With r²SCAN, we obtain for orthorhombic Ba<sub>3</sub>Ag<sub>3</sub>In<sub>8</sub> (Immm, orthorhombic) a calculated bandgap of 0.00 eV.
With r2SCAN+rVV10, we obtain for monoclinic TlCeAlSe<sub>4</sub> (P2<sub>1</sub>/m, monoclinic) a calculated bandgap of 0.26 eV.
With r2SCAN+rVV10, we obtain for tetragonal LaYSb (I4/mmm, tetragonal) a calculated bandgap of 0.00 eV.
With r2SCAN+rVV10, we obtain for triclinic C<sub>15</sub>H<sub>15</sub>ClN<sub>2</sub>O<sub>3</sub> (P-1, triclinic) a calculated bandgap of 3.07 eV.
With GW (G₀W₀@r2SCAN), we obtain for rhombohedral MgMnF<sub>6</sub> (R-3, rhombohedral) a calculated bandgap of 6.46 eV.
Calculations on orthorhombic CsLiCu<sub>2</sub>I<sub>4</sub> (I222, orthorhombic) with HSE06 yield a calculated bandgap of 3.84 eV.
Calculations on tetragonal Sr<sub>2</sub>ScPt<sub>4</sub>Al<sub>3</sub> (P-4m2, tetragonal) with r²SCAN yield a calculated bandgap of 0.00 eV.
Calculations on K2Sn2S3 (I213) with HSE06 yield a calculated bandgap of 1.54 eV.
Calculations on orthorhombic AuInZrS<sub>3</sub> (Cmcm, orthorhombic) with HSE06 yield a calculated bandgap of 0.61 eV.
With HSE06, we obtain for SrBiAlS4 (P21/m) a calculated bandgap of 2.61 eV.
Calculations on Ba2LaTaO6 (R-3) with HSE06 yield a calculated bandgap of 5.16 eV.
Calculations on monoclinic C<sub>21</sub>H<sub>14</sub>N<sub>2</sub>O (P2<sub>1</sub>, monoclinic) with HSE06 yield a calculated bandgap of 3.21 eV.